Simulation summary

Formula	Space group	Theory	Result
triclinic C₆H₈O₄	P1̄	HSE	calculated least direct gap 4.64 eV; calculated band gap with spin-orbit coupling 4.64 eV
Co5FeS8	F-43m	r²SCAN	mean spins with what they induce (Fe) 3.62 μB
tetragonal Fr₂SbI₅	I4mm	r²SCAN+rVV10	nearest neighbours (Sb–I) 2.74 Å; nearest neighbours (Fr–I) 4.05 Å
orthorhombic SrCu₃Al₅	Cmcm	r²SCAN	mean Bader basin volume (Sr) 19.9 Å³; mean Bader basin volume (Cu) 25.9 Å³; mean Bader basin volume (Al) 12.3 Å³